{"compound": "hafnium titanium platinum arsenide HfTi2Pt4As4", "space_group": "I-42m, #121", "method": "PBE0-1/3+SOC", "average volume per atom [Å3/atom]": 19.1}
{"compound": "Pt3S2Se2Te2", "space_group": "Cm", "method": "DFT (PBEsol)", "average volume per atom [Å3/atom]": 20.6}
{"compound": "Mg3IrAu2", "space_group": "P4/mmm", "method": "vdW-DF-cx", "calculated energy band gap [eV]": 0.00}
{"compound": "epsilon-TiO", "system": "-2.4% biaxial strain in the (10-10) plane, other dimensions held", "method": "PBEsol+DMFT", "largest local d moment surviving at long times in the paramagnet [Bohr magnetons]": 0.037, "largest instantaneous d-shell magnetic moment [Bohr magnetons]": 1.482, "quasiparticle mass renormalization": 1.192}
{"compound": "Sc-Pt-Al-Ga compound Sc6Pt4AlGa", "space_group": "C2/m, #12", "method": "MACE-MPA-0 (machine-learned potential)", "E_f [eV/atom]": -1.04}
{"compound": "Cs2Sb2SeTe3", "space_group": "P1, #1", "method": "DFT (PBEsol)", "Voigt–Reuss–Hill shear modulus [GPa]": 4.19, "Young's modulus E in the Hill approximation [GPa]": 10.76, "Hill-averaged Poisson ratio": 0.285, "polycrystalline longitudinal elastic wave velocity vl [km/s]": 1.733, "speed of sound (shear waves, polycrystal) [km/s]": 0.951}
{"compound": "Hf-Rh-Zn compound HfRh2Zn", "space_group": "Immm, #71", "method": "r2SCAN meta-GGA", "average volume per atom [Å3/atom]": 15.1}
{"compound": "AlB3N4", "space_group": "P-4m2, #115", "system": "-1.5% uniaxial strain along [110]", "method": "WC", "elastic strain energy [meV per atom]": 2.281, "uniaxial stress (tension positive) [GPa]": -6.860}
{"compound": "Hg5S2SeTe2", "space_group": "R3m, #160", "method": "r2SCAN+D3(BJ)-ATM", "E_f [eV/atom]": -0.19}
{"compound": "europium zinc silicide EuZnSi", "space_group": "P63/mmc, #194", "method": "MACE-MPA-0 (machine-learned potential)", "lowest optical-branch frequency at the BZ center (negative for an imaginary mode) [1/cm]": 74.82}
{"compound": "Ti-Co-Al compound TiCoAl", "space_group": "I4mm, #107", "method": "AM05", "DOS within ~0.2 eV of EF [states/eV per atom]": 0.936, "avg. Fermi velocity vF [10⁵ m/s]": 2.289, "orientationally averaged unscreened plasma frequency [eV]": 3.490, "ħω_p,ab [eV]": 3.353, "bare c-axis plasma frequency ωp,c [eV]": 3.748, "(ρλ)_avg over directions [10⁻¹⁶ Ω m²]": 12.19}
{"compound": "aluminum arsenide AlAs", "space_group": "P42/mnm, #136", "method": "PET-MAD-S 1.6 (machine-learned potential)", "mean phonon thermal conductivity κph at a temperature of 300 K [W/mK]": 33.43, "basal-plane (⊥ c) lattice thermal conductivity at T = 300 K [W/mK]": 28.20, "lattice thermal conductivity κL along c at 300 K [W/mK]": 43.90, "direction-averaged lattice contribution to the thermal conductivity at 300 K with every element isotopically pure [W/mK]": 33.43, "measured": "AlAs (F-43m): thermal conductivity 0.91 W/(cm K); AlAs (zincblende, F-43m): thermal conductivity 91 W/(m K) (298 K)"}